Computed values

* bare Cu(111) surface, surface Cu atom (bonded to 9 Cu, and to Cl of the adsorbate; level with the adsorbate-free surface's top heavy atom; one of 9 alike) beside reacted AsCl3 (split into As (on Cu) and 3 × Cl (on Cu)), coverage 1.14 × 10¹⁴ cm⁻²: PBEsol ΔSCF on r2SCAN+rVV10 geometries (remark: its lab check passed, but had no case like this; other products may be lower) Cu 2p3/2 XPS peak position on a Fermi-referenced binding-energy scale calibrated with one measured line 932.60 eV, XPS chemical shift of Cu 2p3/2 from the substrate component -0.21 eV
* cubic ScAl intermetallic (Pm-3m), bound Cl–vacancy pair, with the vacancy on the Al site,, Cl neighboring 1 Al and 4 Sc, vacancy creation included, reference states: Cl2(g) for added Cl, elemental aluminum for removed Al: r2SCAN (remark: not checked against measurements) energy of solution ΔE_sol (ZPE not included) 0.19 eV, E_sol (with ZPE) 0.22 eV
* Te substituting for S in free-standing monolayer 1T-SnS2: rev-vdW-DF2 (remark: not checked against measurements) q = 0 formation energy w.r.t. solid Te and α-S 0.72 eV
* reaction Ru(dmbd)* + O* → Ru(CH3C(CH)C(CH2)CH3)* + OH* on Ru(10-15), dmbd: 2,3-dimethylbutadiene: rev-vdW-DF2 TS C···H distance (bond cleavage) 1.45 Å, length of the forming H-O bond in the transition state 1.21 Å, modulus of the imaginary harmonic frequency of the transition structure on a rigid slab 1445 1/cm, net Bader charge of the adsorbate at the transition state -0.78 e, ZPE difference between transition state and initial state -0.11 eV
* nickel–ruthenium neutral-atom pair in isolation, for the lowest-energy unrestricted determinant found: scalar-relativistic Hartree-Fock (remark: unlike r2SCAN's) number of spin-up minus spin-down electrons with the atoms 1.5 Å apart 4, number of spin-up minus spin-down electrons with the atoms 1.8 Å apart 6, number of spin-up minus spin-down electrons with the atoms 2 Å apart 6
* MoOCl4* dissociation to MoOCl3* + Cl* on NH/Mo(110) with 10.7 NH species/nm², surface cell area 1.12 nm²: rev-vdW-DF2 (remark: this method missed its lab check on clean surfaces' barriers; the layer rearranges into a higher form than its reference, and a lower one may exist; the clean surface's value is doubtful) change in transition-state energy from the clean surface, with both energies relative to the gas 2.92 eV
* Cl interstitial in amorphous In-Ga-Zn-O (In:Ga:Zn = 10:1:1), site where it relaxes to chloride at q = -1, with Cl–In bonds of 2.48 and 2.51 Å, Fermi level at the CBM, referenced to ½Cl2: HISS (remark: a learned potential made the glass; not checked against measurements; one site in one model; includes a lasting rearrangement of the glass) E_form, charge state -1 -1.59 eV
* amorphous In-Ga-Zn-O (In:Ga:Zn = 1:4:1), 12 In atoms, undefected host, quenched structure no. 1: r2SCAN (remark: not checked against measurements; a learned potential made the glass) mean initial-state ΔEB(In 1s) for the 7 sites with In–O coordination number 5 (zero at the mean of all In sites) 0.13 eV, mean initial-state ΔEB(In 1s) for the 5 sites with In–O coordination number 6 (zero at the mean of all In sites) -0.19 eV
* bare Cu2O(111), top Cu atom (originally bonded to 1 O) carrying 1 acnac (the surface has 1 H on its O atoms; acnac = 4-iminopent-2-en-2-olate), 1.24 nm² cell: r2SCAN+rVV10 (remark: its electronic state is in doubt) net Bader charge on the Cu atom 0.83 e, total ligand charge from Bader analysis -0.53 e, Δz(Cu), outward positive 0.55 Å, shortest Cu-surface bond distance, d_min 1.91 Å, no. of Cu-surface bonds left 1
* TiCl3 adsorbate on γ-phase TiAl(110) with Al termination: optB88-vdW//rev-vdW-DF2 (remark: the same calculation in rev-vdW-DF2 missed its lab check on binding energies) adsorption Gibbs free energy ΔG_ads(T, p) at T = 200 °C and p = 10 Pa, harmonic approximation -1.38 eV, adsorption Gibbs free energy ΔG_ads(T, p) at T = 300 °C and p = 10 Pa, harmonic approximation -1.10 eV, adsorption Gibbs free energy ΔG_ads(T, p) at T = 400 °C and p = 10 Pa, harmonic approximation -0.83 eV
* cubic carbon (Fd-3m), intrinsic stacking fault (ISF) on (111), at a hole carrier density nh of 10×10^20 cm^-3: PBEsol on r2SCAN geometries (remark: not checked against measurements) fault energy per unit area 242 mJ/m²
* amorphous InZnO_x (In/Zn = 5/1), O atom (bonded to 3 In and 1 Zn; 2.96 Å from the defect) at interstitial H (charge -1; as H on metal; nearest metals In at 1.9 Å, In at 2.0 Å, In at 2.7 Å, In at 2.9 Å and In at 3.4 Å): r2SCAN (remark: not checked against measurements; a learned potential made the glass; usually not the lowest form at this charge; includes a lasting rearrangement of the glass; without the cell's charged background, about 0.2 eV higher per unit of positive charge; with the core hole its sign may differ) initial-state O 1s core-level binding energy shift relative to the O average in the defect-free film 0.35 eV, initial-state chemical shift of the O 1s XPS binding energy from the same atom's defect-free value 0.03 eV
* beta-silicon nitride, N monovacancy neighboring H at an interstitial site, -2 charge state, on the nitrogen site with 3 silicon neighbors between 1.73 and 1.74 Å: r2SCAN (remark: such values missed their lab check; the frozen core may make Si's shifts 10 to 20% too large) Si 2p initial-state CLS (binding-energy scale, perfect-crystal reference) of one atom at a distance of 1.0 Å from the defect centre -1.92 eV, initial-state chemical shift of the Si 2p binding energy with respect to the defect-free host, averaged over 2 atoms located 2.0 Å from the center of the defect -1.99 eV, Si 2p initial-state CLS (binding-energy scale, perfect-crystal reference) of one atom at a distance of 2.9 Å from the defect centre -0.82 eV, initial-state chemical shift of the Si 2p binding energy with respect to the defect-free host, averaged over 2 atoms located 3.5 Å from the center of the defect -1.15 eV
* α-cristobalite SiO2(101) with 4.9 single silanols per nm², reaction O-H* + Si2Cl6 → O-Si(SiCl3)Cl2* + HCl (first ligand exchange; SiCl3 = trichlorosilyl), 1.63 nm² cell: transition-state theory on rev-vdW-DF2//r2SCAN+rVV10 (remark: r2SCAN+rVV10 missed its lab check on barriers) log10 of the rate in s⁻¹ per unoccupied site for gas-phase reactant at 1 Torr crossing the barrier at 100 °C -4.1, log10 of the rate in s⁻¹ per unoccupied site for gas-phase reactant at 1 Torr crossing the barrier at 200 °C -3.4, log10 of the rate in s⁻¹ per unoccupied site for gas-phase reactant at 1 Torr crossing the barrier at 300 °C -2.9, log10 of the rate in s⁻¹ per unoccupied site for gas-phase reactant at 1 Torr crossing the barrier at 400 °C -2.6, log10[k(100 °C)/s⁻¹], starting from the adsorbed state 2.8, log10[k(200 °C)/s⁻¹], starting from the adsorbed state 4.6
* Cl adatom on clean m-ZrO2(001), coverage of 0.93 × 10¹⁴ cm⁻²: RPBE-D3//r2SCAN+rVV10 (remark: not checked against measurements; the surface is metastable, as it has a lower form; a bond of the surface opens) ΔE_ads (negative means binding) -1.71 eV, adsorption energy using one-half the total energy of free Cl2 as the zero -0.41 eV
* adsorbed Al(C2H5)Cl on Al-terminated Al3Ta(110): rev-vdW-DF2 shortest Al-Ta distance (adsorbate Al, surface Ta) 2.69 Å, shortest Al(adsorbate)–Al(surface) bond length 2.93 Å, shortest Cl-Al distance (adsorbate Cl, surface Al) 2.41 Å, Al–C bond length in the adsorbate 1.98 Å, longest C-H bond length in the adsorbate 1.11 Å, intra-adsorbate C–C bond length 1.54 Å